First-principles data

r²SCAN+rVV10 predicts that the reaction O-H* + GaMe3 → O-GaMe2* + CH4 (GaMe3 = trimethylgallium) at a full inhibitor layer of aniline (bound by aniline + OH* → C6H6N* + H2O; 4.2 per nm²) on amorphous HfO2 film surface with an areal OH density of 6.7/nm² (1.19 nm² cell) (remark: not checked against measurements; one patch of a glass that a learned potential made) has a ΔE_TS (vs. separated reactants) of 0.71 eV, an E_a from the adsorbed state of 1.27 eV, an inhibitor-induced shift in transition-state energy (inhibited minus uninhibited surface, each at its best site) of 1.36 eV, an adsorbed-product state energy with respect to the isolated reactants of -1.22 eV and a ΔE, separated reactants → separated products of -1.08 eV.